{"compound": "AuZn2Ga", "system": "(110) film, about 7 Å thick, with Hf for the outermost Au", "method": "DFT (LDA)", "work function φ [eV]": 4.04}
{"compound": "Sc2RuZn2", "space_group": "I4/mmm", "system": "(101) surface, 6.3 Å film", "method": "hybrid DFT (HSE06)", "work function φ [eV]": 3.27}
{"compound": "PdV2S2Se4", "space_group": "C2/m", "system": "nanosheet, 1 layer", "method": "r2SCAN+SOC", "work function φ [eV]": 5.46}
{"compound": "CaMgGa3 intermetallic", "space_group": "I-4m2", "system": "(100) face, 8.5 Å film", "method": "hybrid DFT (HSE06)", "work function φ [eV]": 3.71}
{"compound": "HfAuAg intermetallic", "space_group": "P4/mmm", "system": "(110) face, 5.0 Å film", "method": "r2SCAN+SOC", "work function φ [eV]": 4.46}
{"compound": "SrZn3 intermetallic", "space_group": "Pmmn", "system": "(100) face, 10.7 Å film", "method": "DFT (PBEsol)", "work function φ [eV]": 3.54}
{"compound": "W4Mo5 intermetallic", "space_group": "I4/mmm", "system": "(110) face, 20.0 Å film", "method": "SOGGA", "work function φ [eV]": 4.65}
{"compound": "CoCu3Sn6", "space_group": "P21/c", "system": "(001) surface, 13.7 Å film", "method": "DFT (r2SCAN)", "work function φ [eV]": 4.34}